Calculated properties

Within transition-state theory on HSE06-D3(BJ)//r2SCAN+rVV10, bis(ethylcyclopentadienyl)ruthenium adsorbed on a full inhibitor layer of bis(dimethylamino)dimethylsilane (bound by SiMe2(NMe2)2 + H* → SiC4H12N* + C2H7N; 2.3 per nm²) on hydroxylated monoclinic ZrO₂ (1̄11) surface with a bridging OH density of 4.5 nm⁻² (slab cell with a surface area of 1.33 nm²) (remark: not checked against measurements; the reference layer relaxed to a lower form; with estimated vibrations) is found to have a log10 of the molecular desorption rate constant in s⁻¹ at 150 °C of 11.8.